DFT results

When C2H2 adsorbed on Si-terminated MnP-type RhSi(011) (axes b < a < c) is calculated with RPBE//rev-vdW-DF2 (remark: the same calculation in rev-vdW-DF2 missed its lab check), the adsorption energy (negative if bound) is -1.62 eV and the formation energy (against CH4(g) and H2(g)) is 2.92 eV.
When Mn_2 cluster on the clean GaN(10-10) surface (unreacted with the surface) is calculated with r²SCAN+rVV10 (remark: this method missed its lab check), the energy of the heaped or upright form less the flat-lying form is 1.77 eV.
When the gas-phase dissociative ionization e⁻ + Mo(MeCp)(CO) → Mo(MeCp) + CO⁺ + 2 e⁻ is calculated with r²SCAN-D4//ωB97X-D3(BJ) (remark: not checked against measurements; a ground state's spin is unsure), the thermochemical threshold energy at 0 K is 16.29 eV.
We ran r²SCAN on the point defect As_O in β-Ga₂O₃ (space group No. 12) (on the O site with 3 Ga neighbours at a mean 1.87 Å, net spin 0 μB at charge +1 and 1 μB at charge 0, in a metastable form at charge 0) (remark: one charge is never the lowest (negative U); the host also self-traps holes; such barriers missed their lab check, and real ones can be far lower) and found that its classical capture barrier from the configuration-coordinate curves (hole capture at charge 0) is 0.41 eV.
When an O atom (bonded to 2 In, 1 Ga and 1 Zn; 2.80 Å from the defect) at interstitial H (charge -1; as a hydroxyl; nearest metals Ga at 2.5 Å, Ga at 2.7 Å, In at 2.7 Å, Zn at 2.7 Å and Ga at 2.8 Å) in glassy InGaZnO₄ is calculated with r²SCAN (remark: not checked against measurements; a learned potential made the glass; it may ionize in a larger cell; metals trap two of the electrons, and in HSE06 such forms are almost never as stable as charge +1; includes a lasting rearrangement of the glass; without the cell's charged background, about 0.2 eV higher per unit of positive charge; with the core hole its sign may differ), the initial-state O 1s binding-energy shift (relative to its element's mean in the defect-free film) is 0.94 eV and the initial-state O 1s binding-energy shift (relative to the same atom without the defect) is 0.25 eV.
We ran HSE on Zn on In's site next to interstitial H in bixbyite In2O3 (space group Ia-3) (charge +1, spin 1/2, on the In site with 6 O at a mean 2.19 Å, about C1 symmetry, nucleus: In with 6 O at 2.15 to 2.26 Å, 2.26 Å from the atom with the most spin) (remark: the isotropic part lacks core polarization) and found that its principal ¹¹⁵In hyperfine value (smallest in size) is -56.0 MHz, its principal ¹¹⁵In hyperfine value (middle in size) is -58.0 MHz and its principal ¹¹⁵In hyperfine value (largest in size) is -62.7 MHz.
We ran r²SCAN+rVV10 on a gain peak (mostly the rock of CH3 bonded to C) in the infrared difference spectrum (after less before, reacting groups only, field normal to the surface, 20 cm-1 line width) of the step Si-H* + Hf(NEtMe)4 → Si-NEtMe* + HfH(NEtMe)3 on (2×1)-reconstructed Si(100) surface with each dimer atom capped by a single H (1.2 nm² cell) (remark: the product may have lower forms) and found that its harmonic wavenumber is 1017 cm-1.
When an In atom (neighbours O at 2.08, 2.10, 2.12 and 2.14 Å; nearest metal Ga at 2.99 Å; 1.84 Å from the defect) at an O vacancy holding one H (charge 0; as H on metal; the missing O was bonded to 3 In and 1 Zn; nearest metals Ga at 1.7 Å, In at 1.8 Å, In at 2.3 Å, Zn at 2.9 Å and In at 3.6 Å) in amorphous In-Ga-Zn-O (In:Ga:Zn = 2:1:1) is calculated with r²SCAN (remark: not checked against measurements; a learned potential made the glass; this method's Ga and In couplings were 30 to 70% too small in two measured radicals; the isotropic part lacks core polarization; this form is never the stable one in HSE06), the isotropic ¹¹⁵In hyperfine coupling is 529 MHz, the principal ¹¹⁵In hyperfine value (smallest in size) is 504 MHz, the principal ¹¹⁵In hyperfine value (middle in size) is 506 MHz and the principal ¹¹⁵In hyperfine value (largest in size) is 577 MHz.